DFT results

compound & space group & case & method & remark & result \\
\hline
rhombohedral CdZn2S2Se & R3m, #160 & - & BEEF-vdW & - & ΔHf -0.72 eV per atom \\
tetragonal TaCoAl5 & P4/mmm, #123 & - & DFT-PBEsol & - & cell volume per atom 15.1 Å3/atom \\
Rb2MgO2 & Ibam & - & r2SCANh & - & cell volume per atom 18.8 Å3/atom \\
tetragonal Cs2TaOF5 & I4mm, #107 & - & optB88-vdW & - & theoretical Eg 5.16 eV \\
monoclinic KAlSeS & C2, #5 & - & DFT-PBEsol & - & θD from the mean sound velocity 160.9 K \\
half-Heusler TiIrAs & - & - & DFT (r2SCAN) & without LO-TO splitting & maximum zone-center phonon frequency (no LO-TO splitting) 259 1/cm \\
trigonal Ga6P2AsSb3 & P3m1, #156 & - & GAM & - & ΔHf -0.18 eV per atom \\
orthorhombic HfIrCu & Cmcm, #63 & - & PET-MAD-S 1.6 (machine-learned potential) & - & G_VRH 66.07 GPa; Young's modulus (Voigt–Reuss–Hill average) 177.0 GPa; Poisson's ratio (Hill) 0.340; vL (polycrystal) 4.263 km s⁻¹; speed of sound (shear waves, polycrystal) 2.099 km s⁻¹; θD from the mean sound velocity 278.3 K \\
tetragonal Mg2AgInS4 & I-42m, #121 & - & DFT (r2SCAN) & - & lowest q = 0 optical phonon frequency ν_opt (minus sign if imaginary) 57.79 1/cm; direction-averaged optical dielectric constant 4.823; mean long-wavelength refractive index 2.196; birefringence Δn (ne − no) -0.031 \\
tetragonal Hg2STe & P-4m2, #115 & under biaxial strain of +3% in the (001) plane, other dimensions fixed & hybrid DFT (HSE06) & - & theoretical Eg 0.00 eV \\
CdBi2Te2Se2 & C2 & on the lattice of CdIn2Te2Se2 & hybrid DFT (HSE06) & - & theoretical Eg 0.75 eV \\
rhombohedral Sn7STe6 & R-3m, #166 & - & CAM-B3LYP & - & theoretical Eg 2.16 eV \\
tetragonal CaMgF4 & I41/a, #88 & - & DFT-PBEsol & - & ΔHf -3.70 eV per atom \\
monoclinic IrN2 & P21/c, #14 & uniaxial [100] strain of -1.5% & DFT-PBEsol & - & theoretical Eg 0.40 eV \\
Ti2VGe6 & C222 & - & r2SCAN-L & - & cell volume per atom 15.5 Å3/atom \\
orthorhombic AuCOBr & Pmn21, #31 & in the unit cell of CuCOBr & HSE06+D3 & - & theoretical Eg 3.52 eV \\